## P-doped wurtzite Al0.75Sc0.25N (2.08% anion substitution), zero stress, one Al36Sc12PN47 special quasirandom structure (SQS)
r2SCAN+rVV10 results
effective CN of P: 4.1
average bond distance of P to its bonded neighbors: 2.315 Å

## rock salt Al0.75Sc0.25N with P on 8.33% of the anion sites, zero stress, one Al36Sc12P4N44 special quasirandom structure (SQS)
r2SCAN+rVV10 results
effective CN of P: 5.7
average bond distance of P to its bonded neighbors: 2.410 Å

## Al/P co-substituted rutile TiO2 (1 Al and 1 P per 8 f.u., each replacing one Ti), lowest-energy config. found, stress σ = 0, s.g. P1
r2SCAN+rVV10 results
remark: not checked against measurements
effective coordination number (ECN) of phosphorus: 4
maximum displacement of phosphorus atoms from their ideal sites: 0.65 Å
average length of the bonds to aluminum: 1.913 Å
shortest bond distance involving aluminum: 1.854 Å
effective coordination number (ECN) of aluminum: 5.9
maximum displacement of aluminum atoms from their ideal sites: 0.06 Å